According to r2SCAN+U, Mn<sub>5</sub>O<sub>8</sub> (C2/m, #12) has a particle elongation (Gibbs–Wulff construction) of 1.01, a flatness of the minimum-surface-energy crystal shape of 1.327, an area fraction of the dominant facet family in the Wulff shape of 30 %, a weighted surface energy of the Wulff shape of 1.04 J m-2, an E<sub>f</sub> of a 5 nm nanoparticle of -1.888 eV atom⁻¹ and a particle sphericity from the Wulff construction of 0.92.

According to r2SCAN+rVV10, tetragonal Ag2BeSiTe4 (I-4, #82) has a particle elongation (Gibbs–Wulff construction) of 1.08, a flatness of the minimum-surface-energy crystal shape of 1, an area fraction of the dominant facet family in the Wulff shape of 56 %, a weighted surface energy of the Wulff shape of 0.48 J m-2, an E<sub>f</sub> of a 5 nm nanoparticle of -0.069 eV atom⁻¹ and a particle sphericity from the Wulff construction of 0.93.

At the r²SCAN level, Er<sub>4</sub>P<sub>3</sub>I (P6<sub>3</sub>/mmc, #194) shows a particle elongation (Gibbs–Wulff construction) of 1, a flatness of the minimum-surface-energy crystal shape of 3.13, an area fraction of the dominant facet family in the Wulff shape of 59 %, a weighted surface energy of the Wulff shape of 0.62 J m-2, an E<sub>f</sub> of a 5 nm nanoparticle of -1.517 eV atom⁻¹ and a particle sphericity from the Wulff construction of 0.75.

According to r2SCAN+rVV10, CuPSe (Pnma) has a particle elongation (Gibbs–Wulff construction) of 1.02, a flatness of the minimum-surface-energy crystal shape of 1.142, an area fraction of the dominant facet family in the Wulff shape of 35 %, a weighted surface energy of the Wulff shape of 0.57 J m-2, an E<sub>f</sub> of a 5 nm nanoparticle of -0.089 eV atom⁻¹ and a particle sphericity from the Wulff construction of 0.92.

At the r²SCAN level, Zn<sub>7</sub>Rh<sub>2</sub>Ba<sub>3</sub> (I4/mmm, #139) shows a particle elongation (Gibbs–Wulff construction) of 1, a flatness of the minimum-surface-energy crystal shape of 1.75, an area fraction of the dominant facet family in the Wulff shape of 45 %, a weighted surface energy of the Wulff shape of 0.58 J m-2, an E<sub>f</sub> of a 5 nm nanoparticle of -0.174 eV atom⁻¹ and a particle sphericity from the Wulff construction of 0.87.

According to r²SCAN, Zn<sub>6</sub>Mo (Fm-3m, #225) has a particle elongation (Gibbs–Wulff construction) of 1, a flatness of the minimum-surface-energy crystal shape of 1, a weighted surface energy of the Wulff shape of 1.34 J m-2, an E<sub>f</sub> of a 5 nm nanoparticle of 0.133 eV atom⁻¹ and a particle sphericity from the Wulff construction of 0.92.

At the r²SCAN level, B1 ThC shows a particle elongation (Gibbs–Wulff construction) of 1, a flatness of the minimum-surface-energy crystal shape of 1, an area fraction of the dominant facet family in the Wulff shape of 100 %, a weighted surface energy of the Wulff shape of 0.882 J m-2, an E<sub>f</sub> of a 5 nm nanoparticle of -0.255 eV atom⁻¹ and a particle sphericity from the Wulff construction of 0.81.

At the r2SCAN+rVV10 level, La2Si2O7 (C2/m) shows a particle elongation (Gibbs–Wulff construction) of 1.01, a flatness of the minimum-surface-energy crystal shape of 1.19, an area fraction of the dominant facet family in the Wulff shape of 20 %, a weighted surface energy of the Wulff shape of 1.096 J m-2, an E<sub>f</sub> of a 5 nm nanoparticle of -3.338 eV atom⁻¹ and a particle sphericity from the Wulff construction of 0.93.

According to r²SCAN, ReLu<sub>2</sub>C<sub>2</sub> (Pnma, #62) has a particle elongation (Gibbs–Wulff construction) of 1.08, a flatness of the minimum-surface-energy crystal shape of 1.12, an area fraction of the dominant facet family in the Wulff shape of 40 %, a weighted surface energy of the Wulff shape of 1.904 J m-2, an E<sub>f</sub> of a 5 nm nanoparticle of -0.341 eV atom⁻¹ and a particle sphericity from the Wulff construction of 0.90.

At the r²SCAN level, chalcopyrite GaCuTe<sub>2</sub> shows a particle elongation (Gibbs–Wulff construction) of 1.13, a flatness of the minimum-surface-energy crystal shape of 1, an area fraction of the dominant facet family in the Wulff shape of 53 %, a weighted surface energy of the Wulff shape of 0.39 J m-2, an E<sub>f</sub> of a 5 nm nanoparticle of -0.257 eV atom⁻¹ and a particle sphericity from the Wulff construction of 0.92.

According to r2SCAN+rVV10, antiperovskite InLa<sub>3</sub>O has a particle elongation (Gibbs–Wulff construction) of 1, a flatness of the minimum-surface-energy crystal shape of 1, an area fraction of the dominant facet family in the Wulff shape of 43 %, a weighted surface energy of the Wulff shape of 1.149 J m-2, an E<sub>f</sub> of a 5 nm nanoparticle of -1.391 eV atom⁻¹ and a particle sphericity from the Wulff construction of 0.95.

At the r2SCAN+U level, K2MgNiF6 (P4/mmm) shows a particle elongation (Gibbs–Wulff construction) of 1, a flatness of the minimum-surface-energy crystal shape of 1.03, a weighted surface energy of the Wulff shape of 0.60 J m-2 and an E<sub>f</sub> of a 5 nm nanoparticle of -3.061 eV atom⁻¹.